DFT results

SiO2 on (110) silicon, Si atom (bonded to 4 Si at 2.35 to 2.42 Å; 1.3 Å from the defect's centre; 0.5 Å into the Si from the interface) at an O vacancy (charge 0; 0.6 Å into the amorphous SiO2 from the interface) in a stack by PBEsol ΔSCF on HSE06 geometries (remark: atoms' shifts narrowly missed their lab check; one small model of the interface; the frozen core made Si's shifts 12% too large in test molecules) -> Si 2p BE shift vs. the same atom without the defect -0.58 eV, Si 2p ΔBE, initial-state part (with defect minus without, same atom) -0.34 eV, Si 2p chemical shift due to final-state effects, relative to the same atom in the defect-free system -0.24 eV
SiO2 on the polar faces of 4H-SiC, Si atom (bonded to 4 C at 1.84 to 1.87 Å; bonded to the added C; 3.5 Å into the 4H-SiC from the interface at the C face (000-1) of 4H-SiC) at interstitial C (charge +2; 5.3 Å into the 4H-SiC from the interface at the C face (000-1) of 4H-SiC) in a stack by HSE06 ΔSCF (remark: atoms' shifts narrowly missed their lab check; one small model of the interface; the frozen core made Si's shifts 12% too large in test molecules) -> shift in the silicon 2p core-electron binding energy from its mean inside the pristine 4H-SiC 1.27 eV